Computed values

InGaO3 (space group R3c), Si(Ga), 1 in 8 by PET-OMat-S (machine-learned potential) => substitution energy -1.21 eV